{"compound": "CsAgS", "space_group": "P4/nmm", "method": "GGA-PBEsol", "bulk modulus [GPa]": 24}
{"compound": "Hf2 Nb1 Zn1", "space_group": "P4/mmm", "method": "GGA-PBEsol", "bulk modulus [GPa]": 122}